First-principles data

rev-vdW-DF2 gives ZrS2O6 (space group #164) a median energy of the optical transitions of 7.357 eV.